Cd4SSeTe2 in R3m
functional: r2SCAN0
theoretical minimum direct band gap: 1.755 eV

rhombohedral Sc-Ir-Pt compound Sc4Ir2Pt in R-3m
functional: r2SCAN+SOC
formation energy per atom: -1.08 eV per atom

MgZn3Ge4O12 in C2
functional: DFT-LDA
remark: doubtful: it includes the strain energy of another functional's geometry
excess enthalpy over a mechanical mixture of C2/c MgGeO3 and C2/c ZnGeO3: -1.043 meV atom⁻¹

trigonal C5Si2Ta2Ti in P3m1
functional: DFT-LDA
DOS within ~0.2 eV of EF: 0.329 states/eV per atom

orthorhombic zinc tin oxide (ZnSnO3) in Amm2
functional: HSE06 hybrid DFT
mean atomic volume: 16.7 Å³/atom

orthorhombic gallium aluminum nitride (GaAl2N3) in Cmc21
functional: r2SCAN meta-GGA
formation energy per atom: -1.35 eV per atom

orthorhombic calcium cadmium copper oxide (CaCdCu4O6) in Pmm2
functional: DFT (PBEsol)
incompressibility: 78 GPa

rhombohedral KSbSe2 in R-3m
functional: r2SCAN meta-GGA
remark: doubtful
directionally averaged hole effective mass (harmonic mean): 1.149 m0

trigonal scandium potassium telluride (ScKTe2) in P-3m1
functional: PET-OMat-S (machine-learned potential)
stiffness matrix element C44: 17.33 GPa
ν_VRH: 0.241
longitudinal wave speed cL in a polycrystal: 3.580 km s⁻¹
polycrystalline shear wave velocity: 2.092 km s⁻¹
Debye temperature from elastic wave velocities: 214.6 K

tetragonal Sc-Ag-Ga compound Sc2AgGa in P4/mmm
functional: rev-vdW-DF2
DOS within ~0.2 eV of EF: 0.987 states/eV per atom

ZrAl3-type Pd3In in I4/mmm, +2% uniaxial strain along [001], other dimensions held
functional: DFT (PBEsol)
DOS within ~0.2 eV of EF: 0.495 states/eV per atom
elastic strain energy: 3.930 meV atom⁻¹
σ (uniaxial, tension positive): 3.954 GPa

Lu2BiTe in R-3m
functional: PBEsol+SOC
DOS within ~0.2 eV of EF: 0.415 states/eV per atom